free-standing (110) slab of monoclinic (P21/c) HfO2 with 5 cation layers, nothing adsorbed on either face by r2SCAN+rVV10 (remark: not checked against measurements) -> mean cation Bader charge in cation layer 1 (counted from the face with the higher vacuum level) 2.57 e, mean cation Bader charge in cation layer 2 (counted from the face with the higher vacuum level) 2.64 e, mean cation Bader charge in cation layer 3 (counted from the face with the higher vacuum level) 2.65 e, mean cation Bader charge in cation layer 4 (counted from the face with the higher vacuum level) 2.63 e, mean cation Bader charge in cation layer 5 (counted from the face with the higher vacuum level) 2.58 e
HfO4Si [No. 141], Ge_{Hf} defect, charge -1, spin 1/2, about C2v symmetry, nucleus: O with 1 Si at 1.60 Å and 1 Hf at 2.01 Å, 2.64 Å from the atom with the most spin, mean of 2 alike by r2SCAN on HSE06 geometries (remark: this charge is never the stable one) -> quadrupole coupling eQVzz/h of ¹⁷O -3.24 MHz, net spin on the atom (in its Voronoi cell) 0.029 electrons
amorphous oxide with a metal composition of In:Ga:Zn = 1:3:2, O atom (bonded to 1 In, 2 Ga and 1 Zn; 2.91 Å from the defect) at interstitial H (charge -1; as H on metal; nearest metals Ga at 1.6 Å, Ga at 2.4 Å, Zn at 2.4 Å, Ga at 2.8 Å and Zn at 2.9 Å) by r²SCAN (remark: not checked against measurements; a learned potential made the glass; usually not the lowest form at this charge; includes a lasting rearrangement of the glass; without the cell's charged background, about 0.2 eV higher per unit of positive charge; with the core hole its sign may differ) -> initial-state O 1s binding-energy shift (relative to its element's mean in the defect-free film) 0.36 eV, initial-state O 1s binding-energy shift (relative to the same atom without the defect) -0.03 eV
metathesis reaction GaF3 + SiH2Cl2 → GaClF2 + SiH2ClF in the gas phase by transition-state theory with Eckart tunneling on r2SCAN-D4//ωB97X-D3(BJ) (remark: not checked against measurements; overstated, as the saddle lies below the reactants) -> log10 of the rate constant in cm³ molecule⁻¹ s⁻¹ (100 °C, high-pressure limit) -9.8, log10 of the rate constant in cm³ molecule⁻¹ s⁻¹ (200 °C, high-pressure limit) -10.5, log10 of the rate constant in cm³ molecule⁻¹ s⁻¹ (300 °C, high-pressure limit) -11.1, log10 of the rate constant in cm³ molecule⁻¹ s⁻¹ (400 °C, high-pressure limit) -11.5
gaseous SiH3(StBu)⁻, doublet, anion of: (tert-butanethiolato)silane by ωB97X-D3(BJ) (remark: the ion is at best metastable) -> Hirshfeld charge on the Si atom -0.05 e, least positive Hirshfeld charge on one lone H on the central Si -0.17 e, most positive Hirshfeld charge on one lone H on the central Si -0.13 e, Hirshfeld charge on the tert-butanethiolato ligand -0.51 e, Hirshfeld spin population on the Si atom 0.52, lowest Hirshfeld spin population on one lone H on the central Si 0.01
gaseous Ni(CH3N(CH3)CH2CH(CH2)O)(dmap), dmap: 1-dimethylamino-2-propoxide by ωB97M-V//ωB97X-D3(BJ) -> energy of the quartet relative to the doublet 15.7 kJ/mol
reaction Ru(PhEt)(chd)(g) + 14 HCOOH(g) → Ru(s) + 28 CO(g) + 23 H2(g), PhEt: ethylbenzene, chd: 1,3-cyclohexadiene by ωB97M(2) with measured sublimation enthalpies (remark: the same calculation in ωB97M-V missed its lab check) -> reaction enthalpy at 298 K 21.71 eV
diamond (C), nearest-neighbor Sn_{C}–O_{C} pair, charge -2, atom: O with 1 C at 1.27 Å and 1 Sn at 1.82 Å, part of the defect by r2SCAN ΔSCF (remark: such values missed their lab check) -> core-level O 1s binding-energy shift (relative to interstitial O at charge 0) -4.44 eV, initial-state part of the O 1s shift (relative to interstitial O at charge 0) -3.86 eV, final-state (screening) part of the O 1s shift (relative to interstitial O at charge 0) -0.58 eV
bare Cu(111), reaction AlMe3 → C3H8Al* + H* (by C-H scission; AlMe3 = trimethylaluminium), 0.88 nm² cell, gas at 10 Pa by transition-state theory on optB88-vdW//r2SCAN+rVV10 (remark: r2SCAN+rVV10 missed its lab check on sticking probabilities; assumes that the H is carried off) -> log10 of the net rate per site in s⁻¹, ignoring competing reactions (150 °C) -4.2, log10 of the net rate per site in s⁻¹, ignoring competing reactions (250 °C) -3.5, log10 of the net rate per site in s⁻¹, ignoring competing reactions (350 °C) -3.0, log10 of the net rate per site in s⁻¹, ignoring competing reactions (450 °C) -2.6
intermetallic RuAl [No. 221], Ge_{Al} defect by r²SCAN -> Bader charge of Ge 0.24 e, magnetic moment of Ge 0.0 μB, relaxation volume 0.0 Å³, shortest Ge-Ru distance 2.55 Å, shortest Ge-Al distance 3.02 Å
orthorhombic Pca2_1 ZrO2 with Y and Gd on 6.25% and 6.25% of the cation sites and compensating V_O on 3.12% of the O sites, fully relaxed Zr28Y2Gd2O62 supercell, one special quasi-random structure by r2SCAN+rVV10 (remark: a more distorted form of the stress-free polar phase is lower) -> effective coordination number of O 3.3, mean bond length of O 2.150 Å
BN [F-43m], interstitial F, charge -1, no free-carrier scattering, 1e20 defects/cm³ by HSE06 (partly with r2SCAN force constants) + T-matrix and Boltzmann transport (remark: the same calculation in r2SCAN missed its lab check on dopants that give free carriers; the defect's scattering is probably a little low) -> lattice thermal conductivity at 300 K (with only the defect's force-constant change, as if it had no mass) 381 W/(m K)